{"compound": "Eu2As2O7", "space_group": "C2/m", "method": "r²SCAN", "crystallographic density Dx [g/cm^3]": 5.34, "cohesive energy of the solid [eV atom⁻¹]": 4.92, "DOS(EF) [per eV per atom]": 0.41}
{"compound": "La6N2TeI2", "space_group": "C2/m", "method": "r2SCAN+rVV10", "crystallographic density Dx [g/cm^3]": 6.64, "energy above the convex hull of competing phases [meV/atom]": 9, "cohesive energy of the solid [eV atom⁻¹]": 5.04, "DOS(EF) [per eV per atom]": 0.31}
{"compound": "LiSrZr2F11 (lithium strontium zirconium fluoride)", "space_group": "C2/m", "method": "r²SCAN", "crystallographic density Dx [g/cm^3]": 3.59, "energy above the convex hull of competing phases [meV/atom]": 44, "cohesive energy of the solid [eV atom⁻¹]": 5.59}
{"compound": "Zr8Mo4O49P8", "space_group": "P1", "method": "r2SCAN+U", "crystallographic density Dx [g/cm^3]": 3.14, "energy above the convex hull of competing phases [meV/atom]": 25}
{"compound": "KZn4P3", "space_group": "R-3m", "method": "r²SCAN", "crystallographic density Dx [g/cm^3]": 4.10, "cohesive energy of the solid [eV atom⁻¹]": 2.52}
{"compound": "LiGaSi2O6", "space_group": "Aea2", "method": "r²SCAN", "crystallographic density Dx [g/cm^3]": 2.92, "energy above the convex hull of competing phases [meV/atom]": 27, "cohesive energy of the solid [eV atom⁻¹]": 5.78}
{"compound": "CdMnIn4S8 (cadmium manganese indium sulfide)", "space_group": "R3m", "method": "r2SCAN+rVV10", "crystallographic density Dx [g/cm^3]": 4.66, "energy above the convex hull of competing phases [meV/atom]": 21, "cohesive energy of the solid [eV atom⁻¹]": 3.69}
{"compound": "Pd2Cu", "space_group": "I4/mmm", "method": "r²SCAN", "crystallographic density Dx [g/cm^3]": 11.07, "energy above the convex hull of competing phases [meV/atom]": 0, "cohesive energy of the solid [eV atom⁻¹]": 4.11, "DOS(EF) [per eV per atom]": 0.96}
{"compound": "chromous oxide", "space_group": "R-3m", "method": "r2SCAN+U", "crystallographic density Dx [g/cm^3]": 4.91, "energy above the convex hull of competing phases [meV/atom]": 124}
{"compound": "VBa2Si2O7Te", "space_group": "Pba2", "method": "r2SCAN+U", "crystallographic density Dx [g/cm^3]": 4.98, "energy above the convex hull of competing phases [meV/atom]": 109}
{"compound": "LaMg2Si2 (lanthanum magnesium silicide)", "space_group": "P4/mmm", "method": "r²SCAN", "crystallographic density Dx [g/cm^3]": 3.73, "energy above the convex hull of competing phases [meV/atom]": -26, "cohesive energy of the solid [eV atom⁻¹]": 3.86, "DOS(EF) [per eV per atom]": 0.30}
{"compound": "RuAsP", "space_group": "Pmn2_1", "method": "r²SCAN", "crystallographic density Dx [g/cm^3]": 7.30, "energy above the convex hull of competing phases [meV/atom]": 6, "cohesive energy of the solid [eV atom⁻¹]": 4.75, "experimental value": "RuAsP (loellingite, Pnnm): density = 7.41 g/cm³ (298 K)"}